LaLuO<sub>3</sub> in P3m1 by GGA-PBE (remark: without LO-TO splitting) -> top optical phonon 512 cm⁻¹